LuTlPI, sheet; rev-vdW-DF2; formation energy -1.0 eV/atom